Q: What does DFT (PBEsol) give for MgCu2SnS4 (I-4, No. 82) (under uniaxial strain of +1.5% in the [001] direction)?
A: The a-axis length is 5.397 angstrom, the lattice parameter c is 11.18 angstrom, the ρ_calc is 4.062 g cm⁻³, the mean nearest-neighbour (NN) spacing is 2.328 angstrom, the minimum first-shell coordination distance d_min of Sn is 2.443 angstrom and the distance from Sn to its farthest first-shell neighbor is 2.443 angstrom.

Task: estimate the MACE-MPA-0 (machine-learned potential) result for InGa4P4Sb (R3m, No. 160) (remark: without LO-TO splitting).
Answer: highest optical phonon frequency at Γ 352 cm-1

Q: What does PBE+D3(BJ) give for W2SSe3 (P-6m2, No. 187) (ordered P-6m2 structure with 15% unlike-atom pairs)?
A: The relative energy taking the P-3m1 atomic ordering with 20% unlike-species pairs as zero is 1.344 meV per atom.

Q: What does PET-OMAD-S+D3(BJ) (machine-learned potential) give for WMo3S8 (Cm, No. 8) (under uniaxial strain of -1% in the [010] direction)?
A: The strain energy Es is 1.204 meV per atom and the σ_uniaxial (tensile > 0) is -2.368 GPa.